Simulation summary

r2SCAN predicts that V2WCo (P4/mmm) has a maximum local magnetic moment of 1.53 μB, a magnetic polarization J of 0.29 T, an absolute spin polarisation at the Fermi level of 36 % and a magnetic energy difference ΔE = E<sub>other</sub> − E<sub>FM</sub> (lowest-energy other order) of 7 meV per magnetic atom.